Simulation summary

TiIrGe (P-6m2, No. 187), +0.75% uniaxial deformation along [0001]
functional: r2SCAN meta-GGA
mean transverse normal strain: -0.098 %

ScAuAg (I4mm, No. 107), -1% uniaxial deformation along [110]
functional: r2SCAN meta-GGA
mean transverse normal strain: 0.213 %

YVO4 (I4_1/amd, No. 141), +1% uniaxial deformation along [001]
functional: r2SCAN meta-GGA
mean transverse normal strain: -0.292 %

SeS2 (C2, No. 5), +0.5% uniaxial deformation along [010]
functional: r2SCAN+D3(BJ)
mean transverse normal strain: -0.179 %

BeZnS2 (P3m1), -2% uniaxial strain along [1-100]
functional: r2SCAN meta-GGA
mean transverse normal strain: 0.507 %

SnGe (P-6m2, No. 187), +0.75% uniaxial deformation along [0001]
functional: r2SCAN meta-GGA
mean transverse normal strain: -0.113 %

Zn4S3Te (R3m), -1.5% uniaxial strain along [0001]
functional: HSE06 hybrid DFT
mean transverse normal strain: 0.366 %

BaPdGe3 (I4mm, No. 107), -3% uniaxial deformation along [110]
functional: r2SCAN meta-GGA
mean transverse normal strain: 0.941 %

Al2PAs (P-4m2, No. 115), +2.4% uniaxial deformation along [001]
functional: r2SCAN meta-GGA
mean transverse normal strain: -0.748 %

Sc3GaAlN5 (R3m, No. 160), +1.5% uniaxial deformation along [0001]
functional: r2SCAN meta-GGA
mean transverse normal strain: -0.360 %

Hf2PtS5Se (P3m1, No. 156), +1% uniaxial deformation along [1-100]
functional: r2SCAN+D3(BJ)
mean transverse normal strain: -0.244 %

Pt3Au2Cu (P-3m1, No. 164), -1.5% uniaxial deformation along [1-100]
functional: r2SCAN meta-GGA
mean transverse normal strain: 0.547 %